the first transition state in the aqueous cleavage of the Al-O bond of Al(OH)2(H2O)-OAl(OH)2(H2O) (a cluster model of Al2O3) by H2SO4, 3 further explicit waters, etchant at 1 mol/L, its parts already together, a path on which the metal first binds the new group; at this point: Al-O forms by B3LYP-D4/C-PCM -> Al-O distance (bond to the leaving group) 1.843 Å, magnitude of the imaginary frequency 76 cm-1, Al-O distance (forming bond) 3.024 Å, angle between the forming bond and the bond to the leaving group 84 degrees